Computed values

IrPt3Pb4 [P21/m]
functional: DFT-r2SCAN
net magnetic moment μ: 0.00 μB per atom